First-principles data

| Formula | Symmetry | measured | Functional | Bulk modulus [GPa] |
|---|---|---|---|---|
| Nd$_{2}$Cs$_{2}$Se$_{3}$S | R$\bar{3}$m | - | r2SCAN+rVV10 | 39 |
| Ba2La3ZnS4 | I4/mmm | - | r²SCAN | 55 |
| V7S8 | C2/m | - | r²SCAN | 93 |
| AlInI$_{3}$ | P2$_{1}$/c | - | r²SCAN | 9 |
| AlCo$_{9}$Ti$_{2}$ | P4/mmm | - | r²SCAN | 183 |
| RuTeS | Pbca | - | r2SCAN+rVV10 | 145 |
| W$_{3}$TaLiSe$_{2}$S$_{6}$ | P6$_{3}$/mmc | - | r²SCAN | 53 |
| Al$_{6}$Be$_{3}$Co$_{2}$Th | P6/mmm | - | r²SCAN | 117 |
| HgTe | F-43m | bulk modulus 42.3 GPa (zincblende) | LDA | 47 |
| Zr$_{26}$Ba$_{3}$Na$_{6}$N$_{39}$ | R3 | - | r²SCAN | 124 |
| Cr$_{3}$Fe$_{2}$O$_{12}$ | P2$_{1}$/c | - | r2SCAN+U+rVV10 | 32 |
| Pb2U3O11 | Cm | - | r²SCAN | 72 |